DFT results

Calculations on IrTe5 (C2/m) with r²SCAN+rVV10 yield a plasma frequency of 4.75 eV, a Fermi-surface rms average of vF of 7.40 ×10⁵ m/s, a product of resistivity and mean free path of 17.9 ×10⁻¹⁶ Ω m², a ħω_p,min of 4.53 eV, a largest principal value of ωp of 4.92 eV and a ρλ along the most favorable axis of 16.2 ×10⁻¹⁶ Ω m².
With r2SCAN meta-GGA, we obtain for La2InGaO6 (P21/c) a Ga–O nearest-neighbor distance of 1.99 Å, an In–O nearest-neighbor distance of 2.16 Å and a La–O nearest-neighbor distance of 2.40 Å.
With r2SCAN meta-GGA, we obtain for FePd2 (No. 139) a stiffness matrix element C11 of 276 GPa, a stiffness matrix element C12 of 106 GPa, a stiffness matrix element C13 of 149 GPa, a stiffness matrix element C33 of 237 GPa, a stiffness matrix element C44 of 86.2 GPa and a stiffness matrix element C66 of 35.0 GPa.
With r²SCAN+U, we obtain for KSrFeF6 (P312) an energy separation to the next conduction band of the same spin of 0.00 eV, a m*_DOS,h of 40 m₀, an effective density of states in the valence band at 300 K of 6.4e+21 per cm³ and an energy separation to the next valence band of the same spin of 0.00 eV.
Calculations on Hf2PdAu6 (No. 12) with r2SCAN meta-GGA yield a mean Bader atomic volume of hafnium of 12.7 Å3, a mean Bader atomic volume of palladium of 16.9 Å3 and a mean Bader atomic volume of gold of 19.6 Å3.
Calculations on K2Hf(PO4)2 (No. 147) with r2SCAN meta-GGA yield an energy above hull (E_hull) of 0.0 meV/atom, a cohesive energy of 5.73 eV/atom, a crystallographic density Dx of 3.57 g/cm3 and an E_form (SOC) of -2.839 eV/atom.
Calculations on ordered Hf0.5Zr0.5PS (No. 44) with r2SCAN meta-GGA yield a D(EF) of 0.16 per eV per atom.
Calculations on Li5TcO5 (No. 12) with r2SCAN meta-GGA yield a mean Bader atomic volume of lithium of 3.1 Å3, a mean Bader atomic volume of technetium of 9.5 Å3 and a mean Bader atomic volume of oxygen of 15.4 Å3.